Calculated properties

According to r2SCAN meta-GGA, Fe3Si (triiron silicide) (P4/mmm) has an E_form of -0.1 eV/atom. In the lab, Fe3Si (Fm-3m) shows a formation enthalpy of -93.8 kJ/mol (298 K).

According to r2SCAN meta-GGA, lanthanum rhodium palladium arsenide (La2Rh3PdAs4) (P-4m2) has an E_form of -1.1 eV/atom.

At the r2SCAN+rVV10 level, potassium samarium terbium telluride (K3SmTb2Te6) (C2/m) shows an E_form of -1.7 eV/atom.

At the r2SCAN+rVV10 level, cesium sodium telluride (CsNa5Te3) (Cmcm) shows an E_form of -1.1 eV/atom.

According to r2SCAN meta-GGA, Zr2MnAl3 (R-3m) has an E_form of -0.5 eV/atom.

At the r2SCAN meta-GGA level, the Mg-Cu-Ga compound Mg3CuGa2 (Pnma) shows an E_form of -0.1 eV/atom.

According to r2SCAN meta-GGA, lithium strontium lead germanide (Li4Sr2PbGe) (Pmm2) has an E_form of -0.5 eV/atom.

At the r2SCAN+rVV10 level, K2NaSbSe4 (I-42m) shows an E_form of -1.0 eV/atom.

At the r2SCAN meta-GGA level, barium zinc neptunium oxide (Ba3ZnNp2O9) (P-3m1) shows an E_form of -3.1 eV/atom.

At the r2SCAN meta-GGA level, barium scandium fluoride (BaScF5) (Immm) shows an E_form of -4.2 eV/atom.

At the r2SCAN meta-GGA level, Ca4In2Ga (R-3m) shows an E_form of -0.4 eV/atom.

According to r2SCAN meta-GGA, barium palladium platinum oxide (BaPdPtO6) (P312) has an E_form of -1.1 eV/atom.

At the r2SCAN+rVV10 level, C14H16 (P-1) shows an E_form of 0.1 eV/atom.

At the r2SCAN+rVV10 level, cesium potassium cadmium chloride (CsK2CdCl5) (Immm) shows an E_form of -2.0 eV/atom.

At the r2SCAN meta-GGA level, Cs2ZnFe(CN)6 (Fm-3m) shows an E_form of -0.2 eV/atom.

At the r2SCAN+U+rVV10 level, nickel technetium oxide (NiTc2O8) (C2/m) shows an E_form of -1.3 eV/atom.